HSE06 predicts that the Sr_{Hf}-Sr_{Hf} complex in polar orthorhombic HfO2 (Pca21) (charge 0, spin 1, about C1 symmetry, nucleus: Sr with 8 O at 2.32 to 3.02 Å, part of the defect, 2.32 Å from the atom with the most spin) (remark: the electron may be partly the host's own; the isotropic part lacks core polarization) has an a_iso(⁸⁷Sr) of -11.5 MHz and an axial hyperfine constant b(⁸⁷Sr) (with A∥ = a + 2b) of -3.41 MHz.